monoclinic Cd3SeS2I4 (Pm, #6) by HSE -> calculated VBM–CBM gap 2.30 eV
trigonal Be3Al2Si5C8 (P3m1, #156) by HSE -> calculated VBM–CBM gap 1.06 eV
tetragonal Cs3PaO4 (P4/mmm, #123) by HSE -> calculated VBM–CBM gap 1.26 eV
cubic NbRhPb (F-43m, #216) by HSE -> calculated VBM–CBM gap 1.44 eV
monoclinic SrHfTa2O8 (P2/c, #13) by HSE -> calculated VBM–CBM gap 5.87 eV
KBa2ScS4 (Cmmm) by HSE -> calculated VBM–CBM gap 2.86 eV
Cs2GaAlS4 (C2) by GGA-PBE -> calculated VBM–CBM gap 3.10 eV
orthorhombic Li5Fe3O8 (F222, #22) by r2SCAN+U -> calculated VBM–CBM gap 0.00 eV